First-principles data

m-O₂Zr, Hᵢ-Nb_Zr pair, charge +1, spin 1/2, about C1 symmetry, nucleus: Nb with 7 O at 2.05 to 2.21 Å and 1 H at 2.34 Å, part of the defect and with the most spin by r2SCAN on HSE06 geometries (remark: transition-metal guests' couplings missed their lab check; the orbital term is left out, and may be large; in a test radical the isotropic part was over 25% off the all-electron value) → dipolar ⁹³Nb hyperfine coupling T (A∥ = A_iso + 2T) -89.4 MHz